monoclinic La2TiWS6 (lanthanum titanium tungsten sulfide) (space group P2_1/m, monoclinic); r2SCAN+rVV10; theoretical density 5.88 g/cc; energy above the convex hull of competing phases 79 meV atom⁻¹; cohesive energy per atom 5.84 eV/atom; density of states at the Fermi level 0.09 per eV per atom